First-principles data

cubic V6FeSi (space group Pm-3) was studied in r2SCAN, where its unscreened intraband plasma energy equals 2.71 eV, its first (lowest) plasmon energy equals 20.12 eV, its Q_LSP (−ε′/ε″) at 633 nm equals 0.19, its solar absorptivity of the opaque material equals 33 %, its T_lum (film thickness 10 nm) equals 14 % and its mean imaginary dielectric constant ε₂ due to interband transitions at wavelengths of 800 to 2500 nm equals 69.
tetragonal RhPdPtCu (space group P4mm) was studied in r2SCAN, where its unscreened intraband plasma energy equals 6.15 eV, its minimum unscreened ħω_p over polarizations equals 5.49 eV, its Q_LSP (−ε′/ε″) at 633 nm equals 0.73, its solar absorptivity of the opaque material equals 26 %, its T_lum (film thickness 10 nm) equals 18 % and its hyperbolic window width equals 0.00 eV.
tetragonal ScFePt2 (space group P4/mmm) was studied in r2SCAN, where its unscreened intraband plasma energy equals 4.32 eV, its minimum unscreened ħω_p over polarizations equals 3.10 eV, its first (lowest) plasmon energy equals 12.33 eV, its solar absorptivity of the opaque material equals 43 %, its T_lum (film thickness 10 nm) equals 19 % and its hyperbolic window width equals 0.00 eV.
Within r2SCAN, tetragonal Sr2Pd4CuSi3 (space group P-4m2) is found to have an unscreened intraband plasma energy of 4.82 eV, a minimum unscreened ħω_p over polarizations of 3.53 eV, a first (lowest) plasmon energy of 13.45 eV, a Q_LSP (−ε′/ε″) at 633 nm of 0.84, a solar absorptivity of the opaque material of 34 % and a T_lum (film thickness 10 nm) of 43 %.
orthorhombic YCuGa2 (space group Cmcm) was studied in r2SCAN, where its unscreened intraband plasma energy equals 4.13 eV, its minimum unscreened ħω_p over polarizations equals 3.83 eV, its first (lowest) plasmon energy equals 14.14 eV, its solar absorptivity of the opaque material equals 44 %, its T_lum (film thickness 10 nm) equals 19 % and its hyperbolic window width equals 0.00 eV.
Within r2SCAN, orthorhombic BaPtGa2 (space group Cmcm) is found to have an unscreened intraband plasma energy of 3.90 eV, a minimum unscreened ħω_p over polarizations of 2.96 eV, a first (lowest) plasmon energy of 11.71 eV, a Q_LSP (−ε′/ε″) at 633 nm of 0.40, a solar absorptivity of the opaque material of 43 % and a T_lum (film thickness 10 nm) of 37 %.
Within r2SCAN, Ti2MnFePt2Ga2 (space group P-4m2) is found to have an unscreened intraband plasma energy of 2.49 eV, a minimum unscreened ħω_p over polarizations of 2.43 eV, a first (lowest) plasmon energy of 15.27 eV, a solar absorptivity of the opaque material of 47 %, a T_lum (film thickness 10 nm) of 21 % and a hyperbolic window width of 0.00 eV.
tetragonal BaCuAuGe2 (space group I-4m2) was studied in r2SCAN, where its unscreened intraband plasma energy equals 5.14 eV, its minimum unscreened ħω_p over polarizations equals 4.83 eV, its first (lowest) plasmon energy equals 12.61 eV, its solar absorptivity of the opaque material equals 47 %, its T_lum (film thickness 10 nm) equals 32 % and its hyperbolic window width equals 0.00 eV.
Within r2SCAN, tetragonal MgZr3Ru2 (space group P4/mmm) is found to have an unscreened intraband plasma energy of 2.83 eV, a minimum unscreened ħω_p over polarizations of 2.72 eV, a first (lowest) plasmon energy of 13.15 eV, a Q_LSP (−ε′/ε″) at 633 nm of 0.17, a solar absorptivity of the opaque material of 42 % and a T_lum (film thickness 10 nm) of 22 %.
rhombohedral Ca3Ni7Sn2 (space group R-3m) was studied in r2SCAN, where its unscreened intraband plasma energy equals 3.18 eV, its minimum unscreened ħω_p over polarizations equals 1.97 eV, its first (lowest) plasmon energy equals 12.32 eV, its Q_LSP (−ε′/ε″) at 633 nm equals 0.43, its solar absorptivity of the opaque material equals 40 % and its T_lum (film thickness 10 nm) equals 35 %.
Within r2SCAN, tetragonal TiIr3Al2 (space group P4/mmm) is found to have an unscreened intraband plasma energy of 5.53 eV, a minimum unscreened ħω_p over polarizations of 5.21 eV, a first (lowest) plasmon energy of 7.57 eV, a solar absorptivity of the opaque material of 47 %, a T_lum (film thickness 10 nm) of 26 % and a hyperbolic window width of 0.00 eV.
Within r2SCAN, Sr2InGe (space group Amm2) is found to have an unscreened intraband plasma energy of 2.21 eV, a minimum unscreened ħω_p over polarizations of 0.80 eV, a first (lowest) plasmon energy of 11.12 eV, an interband absorption onset energy of 0.45 eV, a solar absorptivity of the opaque material of 56 % and a T_lum (film thickness 10 nm) of 29 %.
tetragonal VRuIr6 (space group P4/mmm) was studied in r2SCAN, where its unscreened intraband plasma energy equals 6.43 eV, its minimum unscreened ħω_p over polarizations equals 6.32 eV, its Q_LSP (−ε′/ε″) at 633 nm equals 0.24, its solar absorptivity of the opaque material equals 26 %, its T_lum (film thickness 10 nm) equals 8 % and its hyperbolic window width equals 0.00 eV.
Within r2SCAN, hexagonal RaGa2 (space group P6/mmm) is found to have an unscreened intraband plasma energy of 2.66 eV, a minimum unscreened ħω_p over polarizations of 2.09 eV, a first (lowest) plasmon energy of 9.95 eV, a solar absorptivity of the opaque material of 53 %, a T_lum (film thickness 10 nm) of 33 % and a hyperbolic window width of 0.00 eV.
Within r2SCAN, rhombohedral SrAg4Sb2 (space group R-3m) is found to have an unscreened intraband plasma energy of 2.22 eV, a minimum unscreened ħω_p over polarizations of 2.07 eV, a first (lowest) plasmon energy of 11.39 eV, a solar absorptivity of the opaque material of 56 %, a T_lum (film thickness 10 nm) of 21 % and a hyperbolic window width of 0.00 eV.
Within r2SCAN, tetragonal CrSb2F (space group I4/mmm) is found to have an unscreened intraband plasma energy of 3.50 eV, a minimum unscreened ħω_p over polarizations of 2.78 eV, a first (lowest) plasmon energy of 15.18 eV, a Q_LSP (−ε′/ε″) at 633 nm of 0.08, a solar absorptivity of the opaque material of 40 % and a T_lum (film thickness 10 nm) of 21 %.